- Ag5GeVO7 in P21: DFT (r2SCAN) magnetization M 0.00 μB/atom
- Li$_{2}$Ti$_{5}$Se$_{8}$ in Cm: DFT (r2SCAN) magnetization M 0.01 μB/atom
- NbV$_{2}$Se$_{2}$ in I4/mmm: r²SCAN+rVV10 (remark: the magnetic order is undecided) magnetization M 0.00 μB/atom
- BeO in P6222: DFT (r2SCAN) magnetization M 0.00 μB/atom
- Mg$_{2}$Fe$_{2}$Se$_{5}$ in Pmmn: r²SCAN+rVV10 magnetization M 0.00 μB/atom
- Pt$_{9}$SiP$_{20}$ in P2$_{1}$/c: r²SCAN+rVV10 magnetization M 0.00 μB/atom
- shandite-type Ni$_{3}$Tl$_{2}$S$_{2}$: DFT (r2SCAN) (remark: the magnetic order is undecided) magnetization M 0.06 μB/atom
- Li$_{2}$MgNiO$_{4}$ in I4/mmm: DFT (r2SCAN) magnetization M 0.00 μB/atom
- BaPdAl$_{2}$O$_{5}$ in Pmmn: DFT (r2SCAN) magnetization M 0.00 μB/atom
- Sr$_{2}$SBr$_{2}$ in R-3m: r²SCAN+rVV10 magnetization M 0.00 μB/atom
- Mn$_{3}$AlAs$_{3}$ in Cm: r²SCAN+rVV10 magnetization M 0.00 μB/atom
- V$_{2}$O$_{5}$ in Pnma: r²SCAN+U+rVV10 magnetization M 0.00 μB/atom
- WO$_{2}$I$_{2}$ in C2/c: r²SCAN+D4 magnetization M 0.00 μB/atom
- Ti2Zn3Si in Pmma: DFT (r2SCAN) (remark: the magnetic order is undecided) magnetization M 0.00 μB/atom
- LaScC2 in Pnma: r²SCAN+rVV10 magnetization M 0.00 μB/atom
- Cs$_{2}$LaF$_{5}$ in Pnma: DFT (r2SCAN) magnetization M 0.00 μB/atom